Simulation summary

Within PET-OMAD-S (machine-learned potential), Ru2PtNi (space group Pmmm) (remark: without LO-TO splitting) is found to have a highest-frequency Γ mode without LO–TO splitting of 230 cm⁻¹.